Relaxed structures from a DFT study of H2O adsorbed on Ru(0001) precovered with 11.8 F per nm²

They can include metastable forms and reference structures, such as a clean host or a free molecule. Learned potentials proposed many of the starting structures, and made any amorphous part.

A slab (F12H2ORu64), relaxed in rev-vdW-DF2 with the first 32 atoms held:
79
Lattice="10.8425 0 0 -5.4212 9.3898 0 0 0 22.5" pbc="T T F"
Ru 0 1.565 6
Ru 2.711 1.565 6
Ru 5.421 1.565 6
Ru 8.132 1.565 6
Ru -1.355 3.912 6
Ru 1.355 3.912 6
Ru 4.066 3.912 6
Ru 6.777 3.912 6
Ru -2.711 6.26 6
Ru 0 6.26 6
Ru 2.711 6.26 6
Ru 5.421 6.26 6
Ru -4.066 8.607 6
Ru -1.355 8.607 6
Ru 1.355 8.607 6
Ru 4.066 8.607 6
Ru 1.355 0.783 8.138
Ru 4.066 0.783 8.138
Ru 6.777 0.783 8.138
Ru 9.487 0.783 8.138
Ru 0 3.13 8.138
Ru 2.711 3.13 8.138
Ru 5.421 3.13 8.138
Ru 8.132 3.13 8.138
Ru -1.355 5.477 8.138
Ru 1.355 5.477 8.138
Ru 4.066 5.477 8.138
Ru 6.777 5.477 8.138
Ru -2.711 7.825 8.138
Ru 0 7.825 8.138
Ru 2.711 7.825 8.138
Ru 5.421 7.825 8.138
Ru 0 1.563 10.276
Ru 2.714 1.561 10.272
Ru 5.422 1.563 10.266
Ru 8.134 1.56 10.273
Ru -1.351 3.907 10.284
Ru 1.355 3.909 10.29
Ru 4.071 3.908 10.272
Ru 6.776 3.908 10.29
Ru -2.714 6.26 10.279
Ru 0.004 6.263 10.282
Ru 2.713 6.262 10.276
Ru 5.42 6.261 10.277
Ru -4.07 8.607 10.277
Ru -1.353 8.612 10.293
Ru 1.359 8.604 10.274
Ru 4.067 8.605 10.277
Ru 1.363 0.786 12.328
Ru 4.066 0.792 12.334
Ru 6.772 0.783 12.327
Ru 9.486 0.83 12.324
Ru 0.009 3.133 12.337
Ru 2.724 3.123 12.323
Ru 5.431 3.128 12.329
Ru 8.143 3.117 12.328
Ru -1.368 5.482 12.323
Ru 1.35 5.465 12.323
Ru 4.056 5.457 12.326
Ru 6.766 5.489 12.332
Ru -2.712 7.831 12.321
Ru 0.009 7.822 12.34
Ru 2.665 7.797 12.328
Ru 5.473 7.788 12.342
F 4.085 8.584 13.819
F 9.483 2.223 13.937
F 8.041 4.635 13.912
F 1.444 7.139 13.941
F -1.368 7.226 13.928
F 0.253 4.564 13.953
F 6.609 7.056 13.96
F 1.243 0.741 14.228
F 6.897 0.705 14.216
F 5.547 3.203 14.231
F 4.019 0.791 14.27
F 3.95 5.474 14.267
O 2.786 3.111 14.419
H 3.237 2.265 14.702
H 3.342 3.884 14.714

A slab (F12H2ORu64), relaxed in rev-vdW-DF2 with the first 32 atoms held:
79
Lattice="10.8425 0 0 -5.4212 9.3898 0 0 0 22.5" pbc="T T F"
Ru 0 1.565 6
Ru 2.711 1.565 6
Ru 5.421 1.565 6
Ru 8.132 1.565 6
Ru -1.355 3.912 6
Ru 1.355 3.912 6
Ru 4.066 3.912 6
Ru 6.777 3.912 6
Ru -2.711 6.26 6
Ru 0 6.26 6
Ru 2.711 6.26 6
Ru 5.421 6.26 6
Ru -4.066 8.607 6
Ru -1.355 8.607 6
Ru 1.355 8.607 6
Ru 4.066 8.607 6
Ru 1.355 0.783 8.138
Ru 4.066 0.783 8.138
Ru 6.777 0.783 8.138
Ru 9.487 0.783 8.138
Ru 0 3.13 8.138
Ru 2.711 3.13 8.138
Ru 5.421 3.13 8.138
Ru 8.132 3.13 8.138
Ru -1.355 5.477 8.138
Ru 1.355 5.477 8.138
Ru 4.066 5.477 8.138
Ru 6.777 5.477 8.138
Ru -2.711 7.825 8.138
Ru 0 7.825 8.138
Ru 2.711 7.825 8.138
Ru 5.421 7.825 8.138
Ru 0 1.563 10.277
Ru 2.715 1.562 10.271
Ru 5.422 1.563 10.266
Ru 8.134 1.56 10.273
Ru -1.351 3.907 10.284
Ru 1.356 3.91 10.29
Ru 4.072 3.909 10.272
Ru 6.776 3.908 10.291
Ru -2.714 6.26 10.279
Ru 0.004 6.263 10.281
Ru 2.713 6.263 10.276
Ru 5.421 6.261 10.277
Ru -4.069 8.607 10.277
Ru -1.353 8.612 10.292
Ru 1.359 8.604 10.273
Ru 4.067 8.605 10.277
Ru 1.363 0.786 12.328
Ru 4.066 0.793 12.334
Ru 6.772 0.784 12.326
Ru 9.486 0.831 12.324
Ru 0.009 3.133 12.338
Ru 2.724 3.124 12.323
Ru 5.431 3.129 12.329
Ru 8.143 3.117 12.328
Ru -1.367 5.482 12.323
Ru 1.35 5.466 12.323
Ru 4.056 5.457 12.326
Ru 6.766 5.49 12.333
Ru -2.711 7.831 12.32
Ru 0.01 7.822 12.341
Ru 2.664 7.797 12.328
Ru 5.474 7.787 12.342
F 4.085 8.586 13.818
F 9.485 2.224 13.937
F 8.037 4.633 13.911
F 1.442 7.144 13.942
F -1.369 7.224 13.928
F 0.252 4.567 13.953
F 6.606 7.052 13.962
F 1.244 0.741 14.228
F 6.898 0.708 14.216
F 5.547 3.204 14.231
F 4.02 0.791 14.269
F 3.948 5.476 14.267
O 2.786 3.114 14.419
H 3.238 2.268 14.704
H 3.341 3.888 14.713

A slab (F12H2ORu64), relaxed in rev-vdW-DF2 with the first 32 atoms held:
79
Lattice="10.8425 0 0 -5.4212 9.3898 0 0 0 22.5" pbc="T T F"
Ru 0 1.565 6
Ru 2.711 1.565 6
Ru 5.421 1.565 6
Ru 8.132 1.565 6
Ru -1.355 3.912 6
Ru 1.355 3.912 6
Ru 4.066 3.912 6
Ru 6.777 3.912 6
Ru -2.711 6.26 6
Ru 0 6.26 6
Ru 2.711 6.26 6
Ru 5.421 6.26 6
Ru -4.066 8.607 6
Ru -1.355 8.607 6
Ru 1.355 8.607 6
Ru 4.066 8.607 6
Ru 1.355 0.783 8.138
Ru 4.066 0.783 8.138
Ru 6.777 0.783 8.138
Ru 9.487 0.783 8.138
Ru 0 3.13 8.138
Ru 2.711 3.13 8.138
Ru 5.421 3.13 8.138
Ru 8.132 3.13 8.138
Ru -1.355 5.477 8.138
Ru 1.355 5.477 8.138
Ru 4.066 5.477 8.138
Ru 6.777 5.477 8.138
Ru -2.711 7.825 8.138
Ru 0 7.825 8.138
Ru 2.711 7.825 8.138
Ru 5.421 7.825 8.138
Ru -0.004 1.565 10.277
Ru 2.713 1.57 10.293
Ru 5.425 1.562 10.273
Ru 8.133 1.563 10.278
Ru -1.355 3.911 10.276
Ru 1.359 3.909 10.271
Ru 4.067 3.91 10.266
Ru 6.779 3.908 10.273
Ru -2.706 6.255 10.284
Ru 0 6.258 10.29
Ru 2.717 6.256 10.272
Ru 5.421 6.256 10.291
Ru -4.069 8.607 10.279
Ru -1.351 8.611 10.281
Ru 1.358 8.61 10.276
Ru 4.065 8.608 10.277
Ru 9.54 0.746 12.342
Ru 1.355 0.789 12.321
Ru 4.076 0.78 12.34
Ru 6.731 0.754 12.328
Ru 0.008 3.134 12.328
Ru 2.711 3.14 12.334
Ru 5.417 3.131 12.327
Ru 8.131 3.179 12.324
Ru -1.346 5.479 12.337
Ru 1.369 5.471 12.323
Ru 4.076 5.476 12.329
Ru 6.788 5.465 12.328
Ru -2.721 7.83 12.323
Ru -0.005 7.814 12.323
Ru 2.701 7.805 12.326
Ru 5.411 7.837 12.333
F 8.152 1.543 13.818
F 5.509 0.1 13.942
F 2.697 0.183 13.929
F 8.13 4.571 13.938
F 6.683 6.981 13.911
F 10.676 0.012 13.961
F -1.103 6.914 13.952
F -0.111 3.089 14.228
F 5.543 3.055 14.216
F 4.192 5.552 14.231
F 2.665 3.139 14.269
F 2.594 7.824 14.267
O 1.431 5.461 14.419
H 1.882 4.615 14.702
H 1.987 6.234 14.714
